Compound; Symmetry; Case; Method; Formation energy E_f [eV]
ZrCaTeO6; P312; neutral oxygen vacancy defect, O-rich growth conditions; r2SCAN; 3.32